Compound & Space group & Case & Functional & Remark & Result \\
\hline
m-HfO$_2$ & - & N$_\text{i}$-Ti$_\text{Hf}$, charge 0, spin 1/2, about C1 symmetry, nucleus: O with 1 Ti at 1.94 Å and 2 Hf at 2.05 to 2.11 Å, 2.94 Å from the atom with the most spin & DD-PBE0 on HSE06 geometries & this charge is never the stable one; the sign means little, as η is near 1 & ¹⁷O quadrupole coupling constant -1.95 MHz \\
HfSiO4 & I41/amd & Cu on Hf's site, charge +1, spin 2, about C1 symmetry, nucleus: O with 1 Si at 1.62 Å, 1 Cu at 2.06 Å and 1 Hf at 2.17 Å, 2.06 Å from the atom with the most spin & r2SCAN on HSE06 geometries & a lower, rearranged state exists & ¹⁷O quadrupole coupling constant 4.77 MHz; Voronoi spin population of the atom 0.174 electrons \\
HfZrO$_4$ & Pc, monoclinic & Ag$_\text{Hf}$ defect, polar orthorhombic phase, Hf and Zr in alternate (001) planes, charge +1, spin 1, about C1 symmetry, nucleus: O with 2 Hf at 2.13 to 2.30 Å, 2 Zr at 2.15 to 2.30 Å and 1 O at 2.35 Å, 2.35 Å from the atom with the most spin & r2SCAN on HSE06 geometries & a lower, rearranged state exists & ¹⁷O quadrupole coupling constant 2.05 MHz; Voronoi spin population of the atom 0.143 electrons \\
α-quartz SiO2 & P3221 & interstitial K, charge 0, spin 1/2, about C1 symmetry, nucleus: O with 2 Si at 1.61 to 1.74 Å and 1 K at 2.40 Å, 1.74 Å from the atom with the most spin & r2SCAN on HSE06 geometries & this charge is never the stable one & ¹⁷O quadrupole coupling constant -6.08 MHz; Voronoi spin population of the atom 0.023 electrons \\
beta-Ga$_2$O$_3$ & C2/m, monoclinic & Fe$_\text{Ga}$-C$_\text{O}$, charge +3, spin 2, on the Ga site with 6 O at a mean 2.00 Å and the O site with 3 Ga at a mean 1.87 Å, about Cs symmetry, nucleus: O with 1 C at 1.29 Å and 1 Ga at 1.96 Å, 2.71 Å from the atom with the most spin, mean of 2 alike & r2SCAN on HSE06 geometries & the sign means little, as η is near 1 & ¹⁷O quadrupole coupling constant -7.66 MHz \\
monoclinic ZrO$_2$ & P2$_1$/c, monoclinic & Y$_\text{Zr}$-C$_\text{O}$, charge 0, spin 1/2, on the O site with 3 Zr at a mean 2.09 Å, about C1 symmetry, nucleus: O with 1 C at 1.44 Å and 3 Zr at 2.24 to 2.26 Å, 1.44 Å from the atom with the most spin & r2SCAN on HSE06 geometries & - & ¹⁷O quadrupole coupling constant -7.24 MHz; Voronoi spin population of the atom 0.076 electrons \\
corundum (Al$_2$O$_3$) & - & La$_\text{Al}$-Ga$_\text{Al}$, charge +1, spin 1/2, about C1 symmetry, nucleus: O with 4 Al at 1.86 to 1.99 Å, 2.52 Å from the atom with the most spin & r2SCAN on HSE06 geometries & - & ¹⁷O quadrupole coupling constant 1.84 MHz; Voronoi spin population of the atom 0.051 electrons \\